At the r²SCAN+rVV10, for the best-conducting or the mean polarisation level, Ti4MnBi2 (I4/mcm) (remark: above a zero of ε1 at 0.47 eV that is too damped to count) shows an energy of the first plasmon for the polarisation of highest conductivity or averaged over polarisations of 16.82 eV.

At the DFT (r2SCAN) level, the (10-13) surface of BaCu2SnSe4 (P3121) (remark: may be polar) shows a surface energy per unit area of 0.47 J m⁻².